Calculated properties

[LAK on r2SCAN geometries] amorphous mixed oxide of indium, gallium and zinc in the atomic proportions 2:1:3, O atom (bonded to 4 Zn at 1.94 to 2.17 Å), non-defective cell, melt-quench realization 7 (remark: such values missed their lab check; a learned potential made the glass): oxygen-17 quadrupolar coupling C_Q = 3.27 MHz
[r²SCAN] amorphous Ga-Zn oxide (Ga:Zn = 1:1), O atom (bonded to 2 Ga and 1 Zn; 3.49 Å from the defect) at interstitial H (charge -1; as a hydroxyl; nearest metals Zn at 2.2 Å, Zn at 2.3 Å, Ga at 2.4 Å, Ga at 2.5 Å and Zn at 2.6 Å) (remark: such values missed their lab check; a learned potential made the glass; metals trap two of the electrons; includes a lasting rearrangement of the glass; the sign means little, as η is near 1): oxygen-17 quadrupolar coupling C_Q = 4.88 MHz, EFG tensor asymmetry = 0.96
[LAK on r2SCAN geometries] amorphous mixed oxide of indium, gallium and zinc in the atomic proportions 1:4:1, O atom (bonded to 3 Ga and 1 Zn; to 1 In and 2 Ga without the defect; 2.60 Å from the defect) at interstitial H (charge -1; as H on metal; nearest metals In at 1.8 Å, Ga at 2.2 Å, Ga at 2.5 Å, Ga at 2.7 Å and In at 2.8 Å) (remark: such values missed their lab check; a learned potential made the glass; usually not the lowest form at this charge; includes a lasting rearrangement of the glass): oxygen-17 quadrupolar coupling C_Q = -3.17 MHz
[LAK on r2SCAN geometries] amorphous gallium zinc oxide with an atomic Ga:Zn ratio of 1:5, O atom (bonded to 4 Zn at 1.91 to 2.08 Å), non-defective cell, melt-quench realization 6 (remark: such values missed their lab check; a learned potential made the glass; the sign means little, as η is near 1): oxygen-17 quadrupolar coupling C_Q = 2.25 MHz
[r2SCAN with semicore states] amorphous indium zinc oxide with an atomic In:Zn ratio of 1:5, O atom (bonded to 4 Zn at 1.92 to 2.18 Å), non-defective cell, melt-quench realization 5 (remark: such values missed their lab check; a learned potential made the glass): oxygen-17 quadrupolar coupling C_Q = 5.07 MHz
[r²SCAN] amorphous indium zinc oxide with an atomic In:Zn ratio of 2:1, O atom (bonded to 3 In; 3.53 Å from the defect) at interstitial H (charge -1; as a hydroxyl; nearest metals In at 2.4 Å, In at 2.7 Å, In at 2.7 Å, In at 3.3 Å and In at 3.4 Å) (remark: such values missed their lab check; a learned potential made the glass; it may ionize in a larger cell; metals trap two of the electrons, and in HSE06 such forms are almost never as stable as charge +1): oxygen-17 quadrupolar coupling C_Q = 4.12 MHz, EFG tensor asymmetry = 0.47
[LAK on r2SCAN geometries] amorphous indium gallium oxide with an atomic In:Ga ratio of 2:1, O atom (bonded to 2 In and 2 Ga; 2.64 Å from the defect) at an O vacancy holding one H (charge +1; as H on metal; the missing O was bonded to 2 In and 2 Ga; nearest metals Ga at 2.0 Å, In at 2.0 Å, In at 2.2 Å, Ga at 2.5 Å and Ga at 3.7 Å) (remark: such values missed their lab check; a learned potential made the glass): oxygen-17 quadrupolar coupling C_Q = -2.33 MHz
[r2SCAN with semicore states] amorphous gallium zinc oxide with an atomic Ga:Zn ratio of 2:1, O atom (bonded to 1 Ga and 2 Zn at 1.82 to 2.10 Å), non-defective cell, melt-quench realization 5 (remark: such values missed their lab check; a learned potential made the glass; the sign means little, as η is near 1): oxygen-17 quadrupolar coupling C_Q = -4.93 MHz
[LAK on r2SCAN geometries] amorphous mixed oxide of indium, gallium and zinc in the atomic proportions 5:1:6, O atom (bonded to 3 In; 3.27 Å from the defect) at interstitial H (charge +1; as a hydroxyl; nearest metals Zn at 2.4 Å, Zn at 2.4 Å, In at 2.6 Å, Ga at 2.7 Å and In at 2.9 Å) (remark: such values missed their lab check; a learned potential made the glass): oxygen-17 quadrupolar coupling C_Q = 4.45 MHz
[r²SCAN] amorphous mixed oxide of indium, gallium and zinc in the atomic proportions 3:2:1, O atom (bonded to 3 Ga; 2.40 Å from the defect) at an O vacancy with one H 2.3 Å away (charge -1; as H on metal; the missing O was bonded to 2 In and 2 Ga; the metals nearest to the vacant site are In at 1.8 Å, Ga at 2.2 Å, In at 2.4 Å, Ga at 2.4 Å and In at 2.8 Å) (remark: such values missed their lab check; a learned potential made the glass; metals trap two of the electrons, and in HSE06 such forms are almost never as stable as charge +1): oxygen-17 quadrupolar coupling C_Q = 5.49 MHz, EFG tensor asymmetry = 0.46
[r²SCAN] amorphous indium gallium oxide with an atomic In:Ga ratio of 1:2, O atom (bonded to 2 In and 1 Ga; 3.93 Å from the defect) at interstitial H (charge +1; as a hydroxyl; nearest metals Ga at 2.4 Å, In at 2.6 Å, Ga at 3.1 Å, Ga at 3.2 Å and In at 3.2 Å) (remark: such values missed their lab check; a learned potential made the glass; includes a lasting rearrangement of the glass): oxygen-17 quadrupolar coupling C_Q = 6.77 MHz, EFG tensor asymmetry = 0.11
[HSE06 on r2SCAN geometries] amorphous gallium zinc oxide with an atomic Ga:Zn ratio of 1:2, O atom (bonded to 1 Ga and 2 Zn; 3.22 Å from the defect) at interstitial H (charge -1; as a hydroxyl; nearest metals Ga at 2.4 Å, Ga at 2.5 Å, Zn at 2.8 Å, Ga at 2.8 Å and Zn at 3.3 Å) (remark: such values missed their lab check; a learned potential made the glass; it may ionize in a larger cell; metals trap two of the electrons, and in HSE06 such forms are almost never as stable as charge +1; includes a lasting rearrangement of the glass): oxygen-17 quadrupolar coupling C_Q = 4.96 MHz
[HSE06 on r2SCAN geometries] amorphous mixed oxide of indium, gallium and zinc in the atomic proportions 1:3:2, O atom (bonded to 2 Ga and 1 Zn; 3.46 Å from the defect) at interstitial H (charge +1; as a hydroxyl; nearest metals Zn at 2.5 Å, Zn at 2.5 Å, In at 2.6 Å, In at 2.7 Å and In at 2.8 Å) (remark: such values missed their lab check; a learned potential made the glass): oxygen-17 quadrupolar coupling C_Q = 6.36 MHz
[LAK on r2SCAN geometries] amorphous mixed oxide of indium, gallium and zinc in the atomic proportions 2:1:2, O atom (bonded to 3 In and 1 Zn; 3.60 Å from the defect) at two interstitial H from a split H2 (charge 0; as one H on metal and a hydroxyl; the metals nearest to either H are Zn at 1.6 Å, In at 2.7 Å, In at 2.8 Å, Zn at 2.8 Å and In at 3.1 Å) (remark: such values missed their lab check; a learned potential made the glass): oxygen-17 quadrupolar coupling C_Q = 2.94 MHz
[r²SCAN] amorphous In-Zn oxide (In:Zn = 5:1), O atom (neighbours Zn at 1.99 Å (which has 4 O), In at 2.10 Å (5 O), In at 2.20 Å (5 O), In at 2.38 Å (5 O); 3.97 Å from the defect) at an O vacancy (charge +2; the missing O was bonded to 4 In; nearest metals In at 2.2 Å, In at 2.2 Å, In at 2.4 Å, In at 2.4 Å and In at 3.0 Å) (remark: such values missed their lab check; a learned potential made the glass): oxygen-17 quadrupolar coupling C_Q = -1.75 MHz, EFG tensor asymmetry = 0.07
[LAK on r2SCAN geometries] amorphous indium gallium oxide with an atomic In:Ga ratio of 3:1, O atom (bonded to 4 In; 3.24 Å from the defect) at an O vacancy holding one H (charge -1; as H on metal; the missing O was bonded to 3 In and 1 Ga; nearest metals Ga at 1.7 Å, In at 1.9 Å, In at 2.4 Å, In at 2.5 Å and In at 3.6 Å) (remark: such values missed their lab check; a learned potential made the glass; it may ionize in a larger cell; metals trap two of the electrons, and in HSE06 such forms are almost never as stable as charge +1): oxygen-17 quadrupolar coupling C_Q = -2.05 MHz